First-principles data

- tetragonal W₂MoGe₂Si₄ in I4mm: HSE06 hybrid DFT (remark: doubtful: it includes the strain energy of another functional's geometry) enthalpy of formation -0.28 eV/atom
- (010) orthorhombic Sr₃SiCl₂ surface in Immm, 13.2 Å thick: HISS electron affinity χ 1.25 eV
- MgCd4S3Te2 in I-4m2: r2SCAN+D3(BJ)-ATM enthalpy of formation -0.80 eV/atom
- Ti2Ru6B in Fm-3m: PET-MAD-S 1.6 (machine-learned potential) K_0 243 GPa